Computed values

Na3As-type Na₃Sb by PBE+D3(BJ) (remark: without LO-TO splitting) -> highest phonon wavenumber at q = 0 (without LO–TO splitting) 210 cm-1
NbSi₄C₅ (space group #119), under uniaxial strain of +0.5% in the [001] direction by PBE -> unit-cell parameter a 3.132 angstrom, c 23.00 angstrom, density ρ 3.905 g cm⁻³, average nearest-neighbour interatomic distance 1.925 angstrom, minimum distance from Nb to its nearest neighbors 2.089 angstrom, distance from niobium to the furthest atom in its first coordination sphere 2.089 angstrom
Tl₃Al (space group #187), under an applied pressure of 0.5 GPa by PW91 (remark: doubtful) -> density of states N(E) averaged over approximately EF ± 0.2 eV 0.344 states/eV per atom
In₆Sb₅Bi (space group #115) by PET-OMAD-S (machine-learned potential) (remark: without LO-TO splitting) -> highest phonon wavenumber at q = 0 (without LO–TO splitting) 179 cm-1
Pd2RuNiGe2 (space group P-6m2) by LDA -> density of states N(E) averaged over approximately EF ± 0.2 eV 0.562 states/eV per atom
NiAl₂ (space group #139) by MACE-MPA-0 (machine-learned potential) -> c11 131.8 GPa, c12 133.8 GPa, c13 124.4 GPa, c33 196.0 GPa, c44 96.59 GPa
ordered W₀.₅Mo₀.₅B (space group #119) by LDA (remark: doubtful: it includes the strain energy of another functional's geometry) -> formation enthalpy -0.5 eV/atom
InSbTe₃ (space group #38) by SevenNet-l3i5 (machine-learned potential) -> volume per atom 36 A^3/atom